Q: What does r2SCAN+rVV10 give for ZnNiIn4Al4F30 (2-10) (P-1)?
A: The semi-local DFT ionization potential (IP) is 10.04 eV and the depth of the conduction band minimum below the vacuum level in semilocal DFT is 8.89 eV.

Q: What does r2SCAN+rVV10 give for BaSrZnTeO6 (111) (F-43m) (against: water) (remark: from the mean of two faces 0.5 eV apart; about 1.4 eV more on a face of like energy; the crystal distorts in a learned potential)?
A: The semi-local DFT ionization potential (IP) is 5.26 eV and the depth of the conduction band minimum below the vacuum level in semilocal DFT is 3.37 eV.

Q: What does r2SCAN+rVV10 give for Rb2BaCr2O8 (0001) (R-3m)?
A: The semi-local DFT ionization potential (IP) is 5.43 eV and the depth of the conduction band minimum below the vacuum level in semilocal DFT is 2.13 eV.

Q: What does r2SCAN+rVV10 give for NaInS2 (10-14) (R-3m) (against: water)?
A: The semi-local DFT ionization potential (IP) is 5.73 eV and the depth of the conduction band minimum below the vacuum level in semilocal DFT is 3.37 eV.

Q: What does r2SCAN+rVV10 give for SrHf(BO3)2 (01-12) (R-3)?
A: The semi-local DFT ionization potential (IP) is 7.73 eV and the depth of the conduction band minimum below the vacuum level in semilocal DFT is 1.88 eV.

Q: What does r2SCAN+rVV10 give for SnMoO4F2 (010) (P-1)?
A: The semi-local DFT ionization potential (IP) is 9.65 eV and the depth of the conduction band minimum below the vacuum level in semilocal DFT is 6.53 eV.

Task: estimate the r2SCAN+rVV10 result for Li2Si4O9 (010) (Ccc2).
Answer: semi-local DFT ionization potential (IP) 7.00 eV and depth of the conduction band minimum below the vacuum level in semilocal DFT 0.95 eV

Task: estimate the r2SCAN+rVV10 result for NaSi3BO8 (001) (P21).
Answer: semi-local DFT ionization potential (IP) 7.93 eV and depth of the conduction band minimum below the vacuum level in semilocal DFT 1.85 eV

Task: estimate the r2SCAN+rVV10 result for AgAuF4 (010) (Cmc21).
Answer: semi-local DFT ionization potential (IP) 7.34 eV and depth of the conduction band minimum below the vacuum level in semilocal DFT 5.98 eV

Task: estimate the r2SCAN+rVV10 result for NaAs4S6Br (011) (C2/m) (remark: a learned potential puts a cut that couldn't be used 0.10 J/m² lower).
Answer: semi-local DFT ionization potential (IP) 6.20 eV and depth of the conduction band minimum below the vacuum level in semilocal DFT 4.60 eV

Q: What does r2SCAN+rVV10 give for the (0001) surface of CsYTe2 (P63/mmc) (remark: about 3.2 eV more on a face of like energy)?
A: The semi-local DFT ionization potential (IP) is 1.67 eV and the depth of the conduction band minimum below the vacuum level in semilocal DFT is 0.06 eV.

Q: What does r2SCAN+rVV10 give for LaTh2ON3 (001) (Pnma)?
A: The semi-local DFT ionization potential (IP) is 2.90 eV and the depth of the conduction band minimum below the vacuum level in semilocal DFT is 1.63 eV.